Calculated properties

Boltzmann equation in the hybrid HSE06 gives Tl2PbVO4 in P21/m (temperature: 300) (remark: without scattering by spins) an orientation-averaged phonon thermal conductivity at 300 K calculated with the HSE06 hybrid functional of 0.88 W/m-K, a lattice thermal conductivity along the least conductive direction at 300 K (BTE, HSE06) of 0.45 W/m-K and a max-to-min anisotropy ratio of the phonon thermal conductivity at 300 K from HSE06 BTE calculations of 2.84. Boltzmann equation in the hybrid HSE06 gives GaGeSiP in R3m (temperature: 300) an orientation-averaged phonon thermal conductivity at 300 K calculated with the HSE06 hybrid functional of 82.7 W/m-K, a lattice thermal conductivity along the least conductive direction at 300 K (BTE, HSE06) of 81.72 W/m-K, a max-to-min anisotropy ratio of the phonon thermal conductivity at 300 K from HSE06 BTE calculations of 1.04, a phonon ⟨Γ/ω⟩ at 300 K (HSE06, BTE) of 0.36 % and a κ_C/(κ_P + κ_C) at 300 K (phonon BTE, HSE06) of 0.18 %. Boltzmann equation in the hybrid HSE06 gives monoclinic MnBi2O4 in P21/c (temperature: 300) (remark: without scattering by spins) an orientation-averaged phonon thermal conductivity at 300 K calculated with the HSE06 hybrid functional of 1.37 W/m-K, a lattice thermal conductivity along the least conductive direction at 300 K (BTE, HSE06) of 1.09 W/m-K and a max-to-min anisotropy ratio of the phonon thermal conductivity at 300 K from HSE06 BTE calculations of 1.75. Boltzmann equation in the hybrid HSE06 gives Er2MoO6 in P2/c (temperature: 300) an orientation-averaged phonon thermal conductivity at 300 K calculated with the HSE06 hybrid functional of 3.78 W/m-K, a lattice thermal conductivity along the least conductive direction at 300 K (BTE, HSE06) of 3.22 W/m-K, a max-to-min anisotropy ratio of the phonon thermal conductivity at 300 K from HSE06 BTE calculations of 1.40, a mean phonon Γ/ω (HSE06, 300 K) of 2.4 % and a κ_C/(κ_P + κ_C) at 300 K (phonon BTE, HSE06) of 13.80 %. Boltzmann equation in the hybrid HSE06 predicts that Cu2GaRhO4 in P-3m1 (temperature: 300) has an orientation-averaged phonon thermal conductivity at 300 K calculated with the HSE06 hybrid functional of 39.3 W/m-K, a lattice thermal conductivity along the least conductive direction at 300 K (BTE, HSE06) of 35.27 W/m-K, a max-to-min anisotropy ratio of the phonon thermal conductivity at 300 K from HSE06 BTE calculations of 1.34, a phonon ⟨Γ/ω⟩ at 300 K (HSE06, BTE) of 1.16 % and a κ_C/(κ_P + κ_C) at 300 K (phonon BTE, HSE06) of 0.48 %. Boltzmann equation in the hybrid HSE06 gives FeCrO3 in R3c (temperature: 300) (remark: without scattering by spins) an orientation-averaged phonon thermal conductivity at 300 K calculated with the HSE06 hybrid functional of 20.5 W/m-K, a lattice thermal conductivity along the least conductive direction at 300 K (BTE, HSE06) of 19.86 W/m-K and a max-to-min anisotropy ratio of the phonon thermal conductivity at 300 K from HSE06 BTE calculations of 1.10. Boltzmann equation in the hybrid HSE06 predicts that monoclinic Ti2Al2GeO9 in C2/c (temperature: 300) has an orientation-averaged phonon thermal conductivity at 300 K calculated with the HSE06 hybrid functional of 6.8 W/m-K, a lattice thermal conductivity along the least conductive direction at 300 K (BTE, HSE06) of 6.52 W/m-K, a max-to-min anisotropy ratio of the phonon thermal conductivity at 300 K from HSE06 BTE calculations of 1.12, a phonon ⟨Γ/ω⟩ at 300 K (HSE06, BTE) of 2.09 % and a κ_C/(κ_P + κ_C) at 300 K (phonon BTE, HSE06) of 13.29 %. Boltzmann equation in the hybrid HSE06 gives monoclinic BeAg2SiO4 in Pc (temperature: 300) an orientation-averaged phonon thermal conductivity at 300 K calculated with the HSE06 hybrid functional of 2.61 W/m-K, a lattice thermal conductivity along the least conductive direction at 300 K (BTE, HSE06) of 2.43 W/m-K, a max-to-min anisotropy ratio of the phonon thermal conductivity at 300 K from HSE06 BTE calculations of 1.12, a mean phonon Γ/ω (HSE06, 300 K) of 3.9 % and a κ_C/(κ_P + κ_C) at 300 K (phonon BTE, HSE06) of 19.78 %. Boltzmann equation in the hybrid HSE06 predicts that trigonal Y2CF2 in P-3m1 (temperature: 300) has an orientation-averaged phonon thermal conductivity at 300 K calculated with the HSE06 hybrid functional of 6.7 W/m-K, a lattice thermal conductivity along the least conductive direction at 300 K (BTE, HSE06) of 4.08 W/m-K, a max-to-min anisotropy ratio of the phonon thermal conductivity at 300 K from HSE06 BTE calculations of 1.96, a phonon ⟨Γ/ω⟩ at 300 K (HSE06, BTE) of 2.33 % and a κ_C/(κ_P + κ_C) at 300 K (phonon BTE, HSE06) of 3.92 %. Boltzmann equation in the hybrid HSE06 gives HgBe4I10 in P1 (temperature: 300) an orientation-averaged phonon thermal conductivity at 300 K calculated with the HSE06 hybrid functional of 0.27 W/m-K, a lattice thermal conductivity along the least conductive direction at 300 K (BTE, HSE06) of 0.22 W/m-K, a max-to-min anisotropy ratio of the phonon thermal conductivity at 300 K from HSE06 BTE calculations of 1.54, a phonon ⟨Γ/ω⟩ at 300 K (HSE06, BTE) of 4.50 % and a κ_C/(κ_P + κ_C) at 300 K (phonon BTE, HSE06) of 23.00 %. Boltzmann equation in the hybrid HSE06 gives orthorhombic SnGe2N2 in Cmc21 (temperature: 300) an orientation-averaged phonon thermal conductivity at 300 K calculated with the HSE06 hybrid functional of 23.1 W/m-K, a lattice thermal conductivity along the least conductive direction at 300 K (BTE, HSE06) of 17.40 W/m-K, a max-to-min anisotropy ratio of the phonon thermal conductivity at 300 K from HSE06 BTE calculations of 1.75, a phonon ⟨Γ/ω⟩ at 300 K (HSE06, BTE) of 0.40 % and a κ_C/(κ_P + κ_C) at 300 K (phonon BTE, HSE06) of 0.00 %. Boltzmann equation in the hybrid HSE06 predicts that CuBe2BS4 in I-42m (temperature: 300) has an orientation-averaged phonon thermal conductivity at 300 K calculated with the HSE06 hybrid functional of 21.3 W/m-K, a lattice thermal conductivity along the least conductive direction at 300 K (BTE, HSE06) of 20.72 W/m-K, a max-to-min anisotropy ratio of the phonon thermal conductivity at 300 K from HSE06 BTE calculations of 1.08, a phonon ⟨Γ/ω⟩ at 300 K (HSE06, BTE) of 0.81 % and a κ_C/(κ_P + κ_C) at 300 K (phonon BTE, HSE06) of 0.97 %. Boltzmann equation in the hybrid HSE06 predicts that monoclinic NbSbO5 in Cc (temperature: 300) has an orientation-averaged phonon thermal conductivity at 300 K calculated with the HSE06 hybrid functional of 13.5 W/m-K, a lattice thermal conductivity along the least conductive direction at 300 K (BTE, HSE06) of 8.82 W/m-K, a max-to-min anisotropy ratio of the phonon thermal conductivity at 300 K from HSE06 BTE calculations of 1.98, a phonon ⟨Γ/ω⟩ at 300 K (HSE06, BTE) of 1.30 % and a κ_C/(κ_P + κ_C) at 300 K (phonon BTE, HSE06) of 3.00 %. Boltzmann equation in the hybrid HSE06 gives zinc blende GeSi (temperature: 300) an orientation-averaged phonon thermal conductivity at 300 K calculated with the HSE06 hybrid functional of 136.0 W/m-K, a lattice thermal conductivity along the least conductive direction at 300 K (BTE, HSE06) of 135.99 W/m-K, a max-to-min anisotropy ratio of the phonon thermal conductivity at 300 K from HSE06 BTE calculations of 1.00, a phonon ⟨Γ/ω⟩ at 300 K (HSE06, BTE) of 0.15 % and a κ_C/(κ_P + κ_C) at 300 K (phonon BTE, HSE06) of 0.23 %. Boltzmann equation in the hybrid HSE06 predicts that cubic RuSc2Ge in F-43m (temperature: 300) has an orientation-averaged phonon thermal conductivity at 300 K calculated with the HSE06 hybrid functional of 1.8 W/m-K, a lattice thermal conductivity along the least conductive direction at 300 K (BTE, HSE06) of 1.75 W/m-K, a max-to-min anisotropy ratio of the phonon thermal conductivity at 300 K from HSE06 BTE calculations of 1.00, a phonon ⟨Γ/ω⟩ at 300 K (HSE06, BTE) of 7.63 % and a κ_C/(κ_P + κ_C) at 300 K (phonon BTE, HSE06) of 23.00 %. Boltzmann equation in the hybrid HSE06 gives zinc blende BeSe in F-43m (temperature: 300) an orientation-averaged phonon thermal conductivity at 300 K calculated with the HSE06 hybrid functional of 109.0 W/m-K, a lattice thermal conductivity along the least conductive direction at 300 K (BTE, HSE06) of 109.42 W/m-K, a max-to-min anisotropy ratio of the phonon thermal conductivity at 300 K from HSE06 BTE calculations of 1.00, a phonon ⟨Γ/ω⟩ at 300 K (HSE06, BTE) of 0.16 % and a κ_C/(κ_P + κ_C) at 300 K (phonon BTE, HSE06) of 0.30 %.